* LiTeO₂Br (space group P2₁/m): r2SCAN+rVV10 electron effective mass m* 1.10 m_e
* Mg₂HgCdS₄ (space group I4̄2m): r²SCAN electron effective mass m* 0.23 m_e
* Mg₂Zr₅O₁₂ (space group P1̄): r²SCAN electron effective mass m* 5.00 m_e
* TaRhS4 (space group Pmn21): r2SCAN+rVV10 electron effective mass m* 1.20 m_e